We ran rigid-ion Morse (force field) on trigonal Mg₄SnSiO₈ (#156) (remark: without LO-TO splitting) and found that its highest-frequency Γ mode without LO–TO splitting is 888 cm^-1.